formula & space group & system & functional & remark & result \\
\hline
CH$_{3}$OH* decomposition into CH$_{3}$* and OH* on the Ir(211) surface carrying 1.6 acac groups per nm² & - & 1.82 nm² cell, acac: acetylacetonate & RPBE//rev-vdW-DF2 & the layer has a lower arrangement that the search missed; the barrier may be too high, as the path starts above the reactants' lowest state; the search may have missed a lower arrangement of the layer; the clean surface's cell may differ in width & change in apparent activation energy relative to the clean surface, both measured from the gas phase 0.04 eV \\
I adsorbed on clean InP(110), coverage 10.9 nm⁻² & - & 1.47 nm^2 surface supercell & HSE06//r2SCAN+rVV10 & a rebuilt layer, which a real surface needn't reach; r2SCAN+rVV10 missed its lab check on level shifts & E$_{HOMO}$ of the slab's top half (vs. vacuum level) -6.07 eV; LUMO energy of the top half of the slab with respect to the vacuum level -4.98 eV \\
MoSi$_{2}$ & I4/mmm & P at a vacancy trap on the Si sublattice & r2SCAN+rVV10 on rescaled r2SCAN geometries & not checked against measurements & log₁₀(N$_{vac}$/N$_{host}$) for a trapped P fraction of 0.5 at T = 100 °C -107.4; log₁₀(N$_{vac}$/N$_{host}$) for a trapped P fraction of 0.5 at T = 400 °C -59.5; log₁₀(N$_{vac}$/N$_{host}$) for a trapped P fraction of 0.5 at T = 800 °C -37.2 \\
amorphous In-Zn oxide (In:Zn = 1:1) & - & O atom (bonded to 2 In and 2 Zn; 3.67 Å from the defect) at an O vacancy (charge +2; the missing O was bonded to 1 In and 3 Zn; nearest metals In at 1.9 Å, Zn at 2.2 Å, Zn at 2.6 Å, Zn at 3.0 Å and Zn at 3.3 Å) & HSE06 on r2SCAN geometries & such values missed their lab check; a learned potential made the glass; includes a lasting rearrangement of the glass & C_Q(¹⁷O) -3.91 MHz \\
the gas-phase ligand exchange TaH3Cp2 + Al(CH3)3 → TaH3(CH3)Cp + Al(CH3)2Cp & - & - & ωB97M-V//ωB97X-D3(BJ) & - & Eckart tunnelling correction κ for the highest-energy TS at 100 °C 1; Eckart tunnelling correction κ for the highest-energy TS at 200 °C 1; Eckart tunnelling correction κ for the highest-energy TS at 300 °C 1; Eckart tunnelling correction κ for the highest-energy TS at 400 °C 1 \\
wurtzite ZnO & P63mc & Cu on Zn's site next to N on O's site, charge +3, spin 1/2, about Cs symmetry, nucleus: Cu with 2 O at 1.81 Å and 1 N at 1.88 Å, part of the defect, 1.88 Å from the atom with the most spin & r2SCAN on HSE06 geometries & transition-metal guests' couplings missed their lab check; may be spin-contaminated; the orbital term is left out, and may be large & dipolar ⁶³Cu hyperfine coupling A$_{dip}$ (A∥ = A$_{iso}$ + 2A_dip) 56.7 MHz \\
amorphous Si$_{40}$O$_{40}$N$_{18}$C$_{10}$H$_{14}$ cell representing SiOCN with 11 at.% H & - & reaction Si-C + HCl → Si-Cl + H-C of one molecule with one Si-C bond, at a representative 1.88 Å bond, Si site with 2 O, 1 N and 1 C, departing C bonded to 4 Si at 105°, 111° and 122° to the bond & rev-vdW-DF2 on r2SCAN+rVV10 geometries & barely checked against measurements; the glass is a bond-switching model; probably about 0.2 eV too low, to judge by coupled cluster on molecules; the highest of 2 saddles; a higher saddle may lie on the way & saddle-point energy (isolated molecule + pristine glass taken as zero) 1.84 eV; barrier to reaction from the molecule's energetically most favourable state beside the bond 2.27 eV \\
interstitial O near the interface of amorphous Al2O3 on amorphous In3GaZn2O8 & - & 5.6 Å into the amorphous Al2O3 from interface 1, bonded to 1 Al + 1 O at charge 0, bonded to 3 Al at charge -2 & TASK & one site in one model; shallow levels aren't counted; the defect moves or rebonds away from this site; its depth differs with its charge & stable charge state at the a-In$_{3}$GaZn$_{2}$O$_{8}$ VBM 0.00 e; stable defect charge for the Fermi level at the bottom of the conduction band of amorphous In$_{3}$GaZn$_{2}$O$_{8}$ -2 e \\
a single Mn adatom at an A step (with a square microfacet) of Pt(111) & - & - & transition-state theory on RPBE with PBEsol's prefactor & the same calculation in r2SCAN+rVV10 missed its lab check on barriers & terrace hopping rate per path at 25 °C 7.8e+09 s⁻¹; terrace hopping rate per path at 100 °C 2.5e+10 s⁻¹; terrace hopping rate per path at 250 °C 9.3e+10 s⁻¹ \\
elementary step IrF$_{6}$* → IrF$_{5}$* + F* on IrAl(110) (Al/Ir termination, CH$_{3}$ precoverage 6.8 nm⁻²) & - & cell cross-section 1.02 nm^2 & harmonic transition-state theory on r2SCAN+rVV10//rev-vdW-DF2 & the same calculation in rev-vdW-DF2 missed its lab check on clean surfaces' barriers; an adsorbed state may be short-lived; the saddle has no imaginary mode on a rigid slab; may be too fast, as any rise to the separated fragments isn't counted & log10 of the forward rate coefficient in s⁻¹ at 200 °C 12.4; log10 of the forward rate coefficient in s⁻¹ at 300 °C 12.6; log10 of the forward rate coefficient in s⁻¹ at 400 °C 12.6 \\
the aqueous oxidation of the Si-H bond of SiH(SiH3)2-H (a cluster model of silicon) by H2O2 & - & 6 further explicit waters, etchant at 1 mol/L, multistep oxidation & ωB97M-V/SMD//B3LYP-D4 & this method missed its lab check & E$_{el}$(reactant complex) − E$_{el}$(separated reactants) -18.6 kJ mol⁻¹; electronic energy of TS1 (Si–O bond formation) relative to the isolated reactants 50.9 kJ mol⁻¹; E$_{el}$(adduct intermediate) − E$_{el}$(separated reactants) 46.9 kJ mol⁻¹; TS2 electronic energy relative to separated reactants (H-O forms, Si-H breaks, O-O breaks, H transfer) 94.9 kJ mol⁻¹; electronic energy ΔE of the product complex referenced to the free reactants -441.6 kJ mol⁻¹ \\
(001)-oriented anatase TiO$_{2}$ after surface hydroxylation (4.7 × 10¹⁴ terminal OH groups/cm²) & - & surface O atom (bonded to 2 Ti, and to Hf of the adsorbate; 1.4 Å below the adsorbate-free surface's top heavy atom) beside intact adsorbed Hf(OMe)4, adsorbed at an areal density of 0.78/nm² & PBEsol ΔSCF on r2SCAN+rVV10 geometries & its lab check passed, but had no case like this; the real surface's full reconstruction is left out & O 1s binding energy (referenced to the vacuum level of the adsorbate-free surface, calibrated to one measured line) 535.56 eV; O 1s BE shift from the substrate signal -0.13 eV \\